Computed values

## Hg4ZnSeTe4 in R3m, (11-20) surface, 6.7 Å film
GGA-PBEsol results
surface energy: 0.20 J/m²

## CuPt-ordered In₀.₅Al₀.₅P (112̄0) surface in R3m, d_slab = 8.1 Å
GGA-PBE results
surface energy: 0.67 J/m²

## CsCl-type AlPd (110) surface, d_slab = 8.6 Å
PW91 results
remark: doubtful: it includes the strain energy of another functional's geometry
surface energy: 1.07 J/m²

## cubic Co (cobalt metal) in Fm3̄m, (111) surface plane, d_slab = 8.0 Å
revPBE results
remark: doubtful: it includes the strain energy of another functional's geometry
surface energy: 2.22 J/m²
measured: Co (Fm-3m): mean surface energy 1.95 J/m² (solid-vapour, near melting point)

## cubic palladium diselenide (001) surface, d_slab = 12.5 Å
MACE-MPA-0 (machine-learned potential) results
surface energy: 0.19 J/m²

## trigonal FeCoNi (112̄0) surface in P3m1, d_slab = 6.1 Å
EAM (force field) results
surface energy: 2.03 J/m²

## RuNiSi4 in P4/mmm, (101) surface, 9.5 Å film
GGA-PBEsol results
surface energy: 1.39 J/m²

## monoclinic Ge₂BiSbTe₅ (010) surface in Cm, d_slab = 12.1 Å
LDA results
remark: doubtful: it includes the strain energy of another functional's geometry
surface energy: 0.28 J/m²

## monoclinic InNbO₄ (indium orthoniobate) in P2/c, (001) surface plane, d_slab = 5.1 Å
MACE-MPA-0 (machine-learned potential) results
surface energy: 0.96 J/m²

## L12 TaCo₃ (111) surface in Pm3̄m, d_slab = 4.1 Å
WC results
remark: doubtful: it includes the strain energy of another functional's geometry
surface energy: 2.96 J/m²

## CuPt-ordered In₀.₅Ga₀.₅As (112̄0) surface, d_slab = 4.2 Å
GGA-PBE results
surface energy: 0.37 J/m²

## rhombohedral Pb₄SnTe₅ (112̄0) surface in R3̄m, d_slab = 9.1 Å
PET-MAD-S 1.6 (machine-learned potential) results
surface energy: 0.26 J/m²

## tetragonal V₂CN (110) surface in P4/mmm, d_slab = 6.2 Å
MACE-MPA-0 (machine-learned potential) results
surface energy: 1.21 J/m²

## YSc2N3 in P-3m1, (10-10) surface, 8.5 Å film
GGA-PBEsol results
surface energy: 3.14 J/m²

## L10 NiFe (101) surface in P4/mmm, d_slab = 12.4 Å
EAM (force field) results
surface energy: 1.76 J/m²

## cubic TaCo₂Ag (110) surface in Fm3̄m, d_slab = 8.5 Å
PET-OMat-S (machine-learned potential) results
surface energy: 1.80 J/m²